Calculated properties

With GW (G₀W₀@PBE), we obtain for layered hexagonal AlN (P6₃/mmc) a calculated band gap of 4.77 eV. In experiments on AlN (2H, P63mc), the band gap is 6.2 eV (300 K).
Calculations on K₂NaCl₃ (I4/mmm) (-2% biaxial strain in the (001) plane) with HSE06@PBE yield a calculated minimum direct energy gap of 6.249 eV.
Calculations on ordered LiTa₀.₅Nb₀.₅O₃ (R3) with DFT (LDA) yield a reciprocal of the direction-averaged inverse hole effective mass of 2.529 m₀.
With DFT (r2SCAN), we obtain for ZrMoO₅ (I4mm) (remark: doubtful) a m_e* of 0.47 m₀.